Simulation summary

SiO2 on the polar faces of 4H-SiC (model 3), Si atom (bonded to 4 C at 1.78 to 1.93 Å; 1.8 Å from the defect's centre; 1.3 Å into the 4H-SiC from the interface at the C face (000-1) of 4H-SiC) at a C dangling bond (backed by three Si) (charge -1; 0.8 Å into the 4H-SiC from the interface at the C face (000-1) of 4H-SiC) in a stack
functional: PBEsol ΔSCF on HSE06 geometries
remark: atoms' shifts narrowly missed their lab check; one small model of the interface; the frozen core made Si's shifts 12% too large in test molecules
XPS binding-energy shift of Si 2p from the same atom's defect-free value: -0.95 eV
initial-state contribution to the Si 2p core-level shift relative to the same atom without the defect: -0.91 eV
ΔEB^final(Si 2p), screening term only, vs. the same atom without the defect: -0.04 eV

SiO2-covered Si(001) (model #3), Si atom (bonded to 3 O at 1.62 to 1.63 Å and 1 Si at 2.33 Å; 0.5 Å into the Si from the interface) in a stack
functional: HSE06 ΔSCF
remark: atoms' shifts narrowly missed their lab check; one small model of the interface; the frozen core made Si's shifts 12% too large in test molecules
silicon 2p binding energy minus its average over the interior of the Si layer: 2.18 eV

Si, yttrium interstitial, charge +3, atom: Si with 4 Si at 2.31 to 2.52 Å and 1 Y at 2.61 Å, 2.6 Å from the defect
functional: HSE06 ΔSCF on r2SCAN geometries
remark: such values missed their lab check; one k-point can split like atoms by about 0.3 eV; the frozen core may make Si's shifts 10 to 20% too large
Si 2p XPS chemical shift relative to the defect-free host: 1.48 eV